| Crystal | Space group | Functional | Remark | Energy of mixing from InAlB2P4 and InAlB2Sb4 in the Pmm2 structure [meV/atom] |
|---|---|---|---|---|
| AlB2InP3Sb | Pmm2 | BLYP | doubtful: it includes the strain energy of another functional's geometry | 41.47 |